Compound; Space group; System; Theory; Remark; Result
Mg4TiN4; P-1, no. 2; -; r2SCAN; -; "electronic permittivity 5.37; ionic permittivity 6.89; refractive index 2.32; birefringence 0.075; reflectance below the gap 0.158; electronic polarisability 15.1 Å³ per formula unit"
SrNbF7; P21/m; -; r2SCAN; -; "mean phonon frequency (Sr) 125 cm-1; mean phonon frequency (Nb) 294 cm-1; mean phonon frequency (F) 314 cm-1"
NaBa4CuO4(CO3)2; I-42m, no. 121; -; r2SCAN; without LO-TO splitting; highest zone-center phonon frequency 1448 cm⁻¹
NbN2F5; Imm2, no. 44; -; r2SCAN and r2SCAN+rVV10; -; "refractive indices for light polarised (along a) 1.477; refractive indices for light polarised (along b) 1.431; refractive indices for light polarised (along c) 1.418"
SrAu2SnSe4; I222, no. 23; hole transport; r2SCAN+SOC; The undoped crystal's own electrons and holes change the coefficient by 10 μV/K or more up to 10¹⁸ per cm³ at 900 K, and the second set's often at heavier doping and lower temperature too. Those values hang on the gap, and on giving electrons and holes the same relaxation time. r2SCAN usually makes a gap too narrow. HSE06 gives these bands a gap of 1.28 eV; "Seebeck coefficient at 900 K (doping 1e+18 per cm³) 503 μV/K; Seebeck coefficient at 900 K (doping 1e+19 per cm³) 391 μV/K; Seebeck coefficient at 900 K (doping 1e+20 per cm³) 200 μV/K; Seebeck coefficient at 900 K (doping 1e+21 per cm³) 51 μV/K"
SrMgF4; Cmcm; -; HSE06; -; "electronic permittivity 2.04; refractive index 1.43; birefringence 0.026; reflectance below the gap 0.031; electronic polarisability 4.97 Å³ per formula unit"
cubic antiperovskite Mg3AsN; -; -; r2SCAN; -; highest polar longitudinal frequency 629 cm-1
MgMnGe2O6; C2/c, no. 15; 300 K; r2SCAN+U; -; "lattice thermal conductivity within one 100 nm grain (a) 4.5 W/(m K); lattice thermal conductivity within one 100 nm grain (b) 3.9 W/(m K); lattice thermal conductivity within one 100 nm grain (c) 6.3 W/(m K)"